DFT results

With r2SCAN+rVV10, we obtain for α-Hg3S2Cl2 a formation energy of -0.56 eV/atom.
Calculations on ScBeSi (#187) with DFT (PBE) yield a formation energy of -0.60 eV/atom.
Calculations on cooperite (platinous sulfide) with r2SCAN+D4 yield a formation energy of -0.55 eV/atom. In experiments on it, the formation enthalpy is -81.6 kJ/mol (cooperite).
Calculations on LiTlMg2Te3 (P3m1) with r2SCAN+rVV10 yield a formation energy of -0.89 eV/atom.
With DFT (r2SCAN), we obtain for NaMgHfH5 (#160) a formation energy of -0.32 eV/atom.
With DFT (r2SCAN), we obtain for K3(NO2)2I (#8) a formation energy of -1.12 eV/atom.
Calculations on LiRaCl3 (#140) with DFT (r2SCAN) yield a formation energy of -2.55 eV/atom.
Calculations on BaMg2GeSi (#107) with DFT (r2SCAN) yield a formation energy of -0.48 eV/atom.
With hybrid DFT (HSE06), we obtain for AlN (aluminium nitride) (#194) a formation energy of -1.28 eV/atom. Measurements on AlN (P63mc) find a formation enthalpy of -318 kJ/mol (298.15 K).
With DFT (PBEsol), we obtain for BaCu4Se3 (#63) a formation energy of -0.58 eV/atom.
Calculations on ScMg6AlB4 (#187) with DFT (PBEsol) yield a formation energy of -0.24 eV/atom.
Calculations on Ba2BiVO6 (#148) with r2SCAN+rVV10 yield a formation energy of -2.58 eV/atom.
Calculations on LuAuO2 (#166) with r2SCAN+rVV10 yield a formation energy of -2.44 eV/atom.
With r2SCANh, we obtain for Ca2AlVO6 (#14) a formation energy of -3.13 eV/atom.
With DFT (PBE), we obtain for Tl2YSbS4 (#10) a formation energy of -0.93 eV/atom.
Calculations on AgNO3 (lunar caustic) (#15) with r2SCAN+rVV10 yield a formation energy of -0.32 eV/atom. As measured, AgNO3 (Pbca) has a formation enthalpy of -120 kJ/mol (298 K).
Calculations on LuYCo4 (#216) with DFT (r2SCAN) yield a formation energy of -0.14 eV/atom.
Calculations on Ra2Mo3As3 (#187) with r2SCAN+rVV10 yield a formation energy of -0.72 eV/atom.
With DFT (r2SCAN), we obtain for AcPtSn (#189) a formation energy of -1.08 eV/atom.
With DFT (r2SCAN), we obtain for Mg3Pd3SnSb2 (#119) a formation energy of -0.62 eV/atom.
Calculations on LiLuS2 (#141) with DFT (r2SCAN) yield a formation energy of -2.08 eV/atom.
With r2SCAN+U, we obtain for Li3Ni5FeO9 (Imm2) a formation energy of -1.49 eV/atom.
With r2SCAN+rVV10, we obtain for Tl6TeS2 (#157) a formation energy of -0.39 eV/atom.
Calculations on LiCo2P2 (I4/mmm) with DFT (PBEsol) yield a formation energy of -0.73 eV/atom.